formula; space group; system; theory; remark; result
W3Pb; Pm-3n; -; WC; -; calculated energy band gap 0.0 eV
BaMgCoGa2; P4/mmm; -; PBEsol; -; "unit-cell edge length a 4.652 Å; cell parameter along the c axis 4.865 Å; mass per unit volume 5.677 g/cc; mean NN distance 2.540 Å; mean Ba–neighbor distance (12 nearest neighbors) 3.340 Å"
Ti2Cu3; I4/mmm; -; HSE06; -; magnetic moment 0.3 μB per atom
sodium iron trifluoride; Cmcm; -; r2SCAN-L; -; magnetic moment 0.8 μB per atom
Ni2SnTe2; -; 2D sheet; HSE06+D3(BJ); -; electron work function 5.2 eV
Sc2NiRuGa2; Pmma; superlattice with 1/1 periodicity; r2SCAN; -; mean Ni–neighbor distance (12 nearest neighbors) 2.762 Å
Fe2RbSe2; I4/mmm; -; PET-OMat-S (machine-learned potential); -; ΔHf -0.5 eV atom⁻¹
Au3Sn; Imm2; -; LAK; doubtful: it includes the strain energy of another functional's geometry; ΔHf 0.1 eV atom⁻¹
HfTiBr3Cl3; P-31m; 2 + 2 superlattice; r2SCAN+D3(BJ); -; "mass per unit volume 4.296 g/cc; mean NN distance 2.528 Å; unit-cell edge length a 6.499 Å; cell parameter along the c axis 12.10 Å; mean Br–neighbor distance (2 nearest neighbors) 2.628 Å; mean Cl–neighbor distance (2 nearest neighbors) 2.457 Å"
TaVPd; P4mm; superlattice with 1/1 periodicity; TASK; -; electronic DOS in a window of about ±0.4 eV centered on the Fermi energy 0.835 states/eV per atom
ZrSnS2TeSe; Pm; superlattice with 2/2 periodicity; LDA; -; electronic DOS in a window of about ±0.4 eV centered on the Fermi energy 0.263 states/eV per atom
NdReGe; P4/nmm; -; r2SCAN+SOC; -; "maximum spin magnetic moment on a single atom 2.872 μB; largest orbital moment magnitude on any atom 0.632 μB"
CoNiFe2; Imm2; -; EAM (force field); -; bulk modulus 147 GPa
PtWSe4; R-3m; superlattice with 1/1 periodicity; SCAN; -; electronic DOS in a window of about ±0.4 eV centered on the Fermi energy 0.287 states/eV per atom
TiZnGa; P63/mmc; -; r2SCAN; -; "electronic DOS in a window of about ±0.4 eV centered on the Fermi energy 0.417 states/eV per atom; G_VRH 86.43 GPa; aggregate Young's modulus Y (VRH) 210.2 GPa; second-order elastic constant C11 245.4 GPa; second-order elastic constant C12 81.14 GPa; second-order elastic constant C13 64.63 GPa"
Ga2SSe2; I41md; -; PET-OMat-S (machine-learned potential); -; ΔHf -0.6 eV atom⁻¹